Simulation summary

[r²SCAN+rVV10] Si dangling bond (three O back bonds) near the SiO2/Si(001) interface (model 3), 3.6 Å into the amorphous SiO2 from interface 2, total charge 0, reaction: Si• + NH3 → Si-NH2 + H (remark: one path at one site in one model; the bonds that change differ from those named; the products have a lower arrangement; not checked against measurements): final-state energy on the reaction path, measured from the unreacted neutral dangling bond and isolated NH3 = -0.43 eV
[HISS] SiO2 on fully strained Si0.75Ge0.25(001) (a∥ = a_Si), Si dangling bond (backed by two Si and one Ge, a centre of the Pb family) near the interface, 0.9 Å into the Si0.75Ge0.25 from interface 1, total charge 0, reaction: Si• + NH3 → Si-NH2 + H (remark: one path at one site in one model; the bonds that change differ from those named; the released atom ends up bonded, not free; may include a change elsewhere in the stack; the products have a lower arrangement; not checked against measurements): final-state energy on the reaction path, measured from the unreacted neutral dangling bond and isolated NH3 = 0.15 eV